Calculations on an O atom (bonded to 1 In and 2 Ga; 3.46 Å from the defect) at an O vacancy (charge 0; the missing O was bonded to 2 In and 1 Ga; nearest metals In at 1.9 Å, In at 2.0 Å, Ga at 2.9 Å, Zn at 3.9 Å and Zn at 4.0 Å) in amorphous InGaZnO4 of low density (5.53 g/cm³) with LAK on r2SCAN geometries (remark: such values missed their lab check; a learned potential made the glass) yield a quadrupole coupling C_Q of ¹⁷O of 3.85 MHz.